First-principles data

formula  space group  functional  result
SrSnSiO5  C2/c, monoclinic  r²SCAN  Si a-axis RMS displacement at 298 K 0.061 Å; √⟨u_b²⟩ of Si at 298 K 0.061 Å; rms displacement of Si along c at 298 K 0.070 Å; O a-axis RMS displacement at 298 K 0.092 Å; √⟨u_b²⟩ of O at 298 K 0.078 Å; rms displacement of O along c at 298 K 0.090 Å
CaMg4S5 (calcium magnesium sulfide)  C2/m, monoclinic  r²SCAN  S a-axis RMS displacement at 298 K 0.082 Å; √⟨u_b²⟩ of S at 298 K 0.084 Å; rms displacement of S along c at 298 K 0.083 Å
CeHf7O16 (cerium hafnium oxide)  P-1, triclinic  r²SCAN  Ce a-axis RMS displacement at 298 K 0.055 Å; √⟨u_b²⟩ of Ce at 298 K 0.054 Å; rms displacement of Ce along c at 298 K 0.060 Å; Hf a-axis RMS displacement at 298 K 0.054 Å; √⟨u_b²⟩ of Hf at 298 K 0.055 Å; rms displacement of Hf along c at 298 K 0.054 Å
marcasite FeS2  -  r²SCAN  Fe a-axis RMS displacement at 298 K 0.050 Å; √⟨u_b²⟩ of Fe at 298 K 0.049 Å; rms displacement of Fe along c at 298 K 0.052 Å; S a-axis RMS displacement at 298 K 0.056 Å; √⟨u_b²⟩ of S at 298 K 0.054 Å; rms displacement of S along c at 298 K 0.057 Å
Cr5SnSe8 (chromium tin selenide)  Cm, monoclinic  r²SCAN  Se a-axis RMS displacement at 298 K 0.098 Å; √⟨u_b²⟩ of Se at 298 K 0.092 Å; rms displacement of Se along c at 298 K 0.098 Å
intermetallic Co13Pt3  P-6m2, hexagonal  r²SCAN  rms displacement of Co along c at 298 K 0.074 Å; root-mean-square displacement of cobalt perpendicular to the c axis at 298 K 0.078 Å; rms displacement of Pt along c at 298 K 0.070 Å; root-mean-square displacement of platinum perpendicular to the c axis at 298 K 0.063 Å
Ni3PtSi4 (nickel platinum silicide)  P21/m, monoclinic  r²SCAN  Ni a-axis RMS displacement at 298 K 0.065 Å; √⟨u_b²⟩ of Ni at 298 K 0.076 Å; rms displacement of Ni along c at 298 K 0.067 Å; Pt a-axis RMS displacement at 298 K 0.058 Å; √⟨u_b²⟩ of Pt at 298 K 0.069 Å; rms displacement of Pt along c at 298 K 0.059 Å
ordered Mg0.125Zn0.875O  Cm, monoclinic  r²SCAN  Mg a-axis RMS displacement at 298 K 0.085 Å; √⟨u_b²⟩ of Mg at 298 K 0.081 Å; rms displacement of Mg along c at 298 K 0.083 Å; Zn a-axis RMS displacement at 298 K 0.087 Å; √⟨u_b²⟩ of Zn at 298 K 0.086 Å; rms displacement of Zn along c at 298 K 0.086 Å